Calculated properties

Compound	Space group	Case	Method	Remark	Isotropic component of the ⁹¹Zr hyperfine tensor [MHz]
monoclinic ZrO2	P21/c	Cu on Zr's site, charge 0, spin 1/2, about C1 symmetry, nucleus: Zr with 7 O at 2.05 to 2.28 Å, 2.11 Å from the atom with the most spin	HSE06 hybrid DFT	hardly checked against measurements for such a metal; the isotropic part is numerically unsure by about 3 MHz; the isotropic part lacks core polarization	11.5
HfZrO4	Pc	Al on Hf's site next to a vacancy of O, polar orthorhombic phase, Hf and Zr in alternate (001) planes, charge 0, spin 1/2, on the O site with 2 Hf and 2 Zr at a mean 2.19 Å, about C1 symmetry, nucleus: Zr with 6 O at 2.04 to 2.28 Å, 3.45 Å from the atom with the most spin	HSE06 hybrid DFT	hardly checked against measurements for such a metal; much of the isotropic part may be the PAW potential's error; the isotropic part is numerically unsure by about 3 MHz; the orbital term is left out, and may be large; the isotropic part lacks core polarization	-6.04